Simulation summary

DFT-r2SCAN predicts that a complex of B substituting for Ga and interstitial F in alpha-gallium mononitride (charge 0, C1 but nearly Cs symmetry, local vibrational mode: the 3rd highest of 7) (remark: may lie within the host's longitudinal optical band) has a proportion of the vibrational mode's kinetic energy localised on the boron of the defect of 0.38, a normalized kinetic energy distribution (KED) weight in the mode for a neighboring N atom 1.63 Å away from the defect's B of 0.28, a mode kinetic energy fraction on N at 1.62 Å from the defect B atom (higher value of 2 such neighbors) of 0.04, a proportion of the vibrational mode's kinetic energy carried by an N neighbour 1.62 Å away from the B of the defect (lesser share of 2 such neighbours) of 0.04 and a vibration angle of the defect's B atom with respect to the c-axis of 87 degrees.
DFT-r2SCAN predicts that a complex of Al substituting for La and N substituting for O in A-type lanthanum(III) oxide (charge +2, at a 4-fold site of O, C1 symmetry, local vibrational mode: the 3rd highest of 5, mainly a stretch of O-Al) has a normalized kinetic energy distribution (KED) weight in the mode for a neighboring O atom 1.79 Å away from the defect's Al of 0.54, a mode kinetic energy fraction on O at 1.78 Å from the defect Al atom (higher value of 2 such neighbors) of 0.17, a proportion of the vibrational mode's kinetic energy localised on the aluminum of the defect of 0.16 and a proportion of the vibrational mode's kinetic energy carried by an O neighbour 1.78 Å away from the Al of the defect (lesser share of 2 such neighbours) of 0.10.